DFT results

Ba2AuIn3Al4 (P-4m2)
functional: HSE06
average DOS within approximately ±0.4 eV of the Fermi level: 0.310 states/eV per atom